First-principles data

formula, system, method, remark, shortest Hf–O bond [Å], d_max(Hf–O) [Å], shortest Hf–F bond [Å], d_max(Hf–F) [Å], r(Hf_surf–O_ads) [Å]
"HfO₂(001) (monoclinic, fluorinated, bridging F: 7.6 nm⁻²)", "surface Hf atom (bonded to 4 O and 2 F, and to O of the adsorbate; 1.0 Å below the adsorbate-free surface's top heavy atom) beside intact adsorbed HCOOH, θ = 0.95 nm⁻²", r2SCAN+rVV10, "one of several forms of this termination; the surface is metastable, as it has a lower form", 2.00, 2.25, 2.10, 2.13, 2.20